Computed values

We ran WC on Al3Y3AgCuZn (P-6) and found that its density of states N(E) averaged over approximately E_F ± 0.2 eV is 0.549 states/eV per atom.